According to r2SCAN meta-GGA, tetragonal Tl4InBr5(110) surface (space group I4/m) (14.6 Å thin film) has an ionization potential of 5.13 eV. According to HSE06 hybrid DFT, monoclinic Ba5Bi2O2(010) surface (space group C2/m) (8.3 Å thin film) has an ionization potential of 2.43 eV. According to AM05, AgInSe2 (space group R-3m) has a calculated gap between filled and empty levels of 0.000 eV. At the DFT (PBEsol) level, orthorhombic YAsS(010) surface (space group Pnma) (5.7 Å thin film) shows a calculated band gap of 0.00 eV. At the r2SCAN+rVV10 level, tetragonal MgHf2Ni2(100) surface (space group P4/mbm) (3.6 Å thin film) shows a density of states within about 0.2 eV of the Fermi level of 0.815 states/eV per atom. At the HSE06 hybrid DFT level, a Si substitutional on O (site 3 of 5) in monoclinic Y2O3 (site fraction 1/27) shows a substitution energy of 10.47 eV. According to GW (G₀W₀@PBEsol), orthorhombic MgLaNO(100) surface (space group Pca2_1) (8.5 Å thin film) has a calculated smallest direct gap of 2.902 eV. At the PET-OMAD-S (machine-learned potential) level, a neutral As-on-S antisite (site 1 of 2) in AgSAsO (space group P21) (32-atom cell, from the pure elements) shows a formation energy of 1.39 eV. At the HSE06 hybrid DFT level, a Ni substitutional on Ti in LT-TiPtGe (site fraction 1/8) shows a calculated gap between filled and empty levels of 0.000 eV, a net spin moment of the cell of 2 μB and a largest spin moment on one atom of 1.330 μB. According to r2SCAN meta-GGA, a neutral Pd-site vacancy (next to 3 Co and 9 Pd) in rhombohedral Co2Pd3 (space group R-3m) (35 atoms per supercell) (remark: doubtful: the cells may differ in a second way, such as a distortion that only some of them made, so their differences needn't come from the stated change) has a density of states within about 0.4 eV of the Fermi level of 0.968 states/eV per atom and a spin polarisation near the Fermi level of -52.27 %. At the rVV10 level, a 2D form of monoclinic Sb2CrS6 (space group C2/m) (2 ML) shows a density of states within about 0.2 eV of the Fermi level of 0.365 states/eV per atom, a spin polarisation near the Fermi level of -40.11 % and a largest spin moment on one atom of 2.443 μB. According to PET-OMat-S (machine-learned potential), a Be substitutional on Si in trigonal Fe2Si (space group P-3m1) (site fraction 1/12) has a substitution energy of 0.88 eV. At the DFT (PBEsol) level, a (110) film of TiV2Mo (about 9 Å thick) shows a work function of 4.58 eV. According to r2SCAN meta-GGA, the (101) surface of Sc3Ir2Ni (space group P4/mmm) (9.0 Å film) has a work function of 3.33 eV. At the DFT (PBEsol) level, hexagonal TiPdSi (space group P-62m) shows a formation energy of -0.89 eV per atom. According to DFT (PBEsol), rhombohedral Zr3N2(11-20) surface (space group R3m) (8.0 Å thin film) has a work function of 3.28 eV. At the TASK level, cubic NbW2Mo(110) surface (space group F-43m) (11.2 Å thin film) shows a work function of 4.26 eV. According to PBEsol+DMFT, a 2D form of monoclinic CrPd2O6 (space group C2/m) (1-layer) has a calculated band gap of 0.00 eV. According to HSE06 hybrid DFT, monoclinic BaSr5S2Te2Se2 (space group Pm) has a calculated band gap of 2.65 eV. At the HSE06 hybrid DFT level, the (100) surface of SrCaMgAsSb (space group Cmc21) (9.0 Å film) shows an electron affinity of 2.84 eV. According to DFT (PBEsol), orthorhombic ordered Ta0.5Nb0.5W3(010) surface (space group Imm2) (9.0 Å thin film) has a work function of 4.77 eV. At the r2SCAN meta-GGA level, S substituting for P (site 2 of 4) in Ga4NP2As (space group Cm) (1 in 12) shows a calculated gap between filled and empty levels of 0.000 eV. At the DFT (PBEsol) level, a Zn substitutional on Ni (4-fold site) in orthorhombic Ni5B3 (space group Fmmm) (site fraction 1/20) shows a substitution energy of 1.20 eV. At the r2SCAN meta-GGA level, tetragonal TiTaNb (space group I4mm) shows a formation energy of 0.07 eV per atom.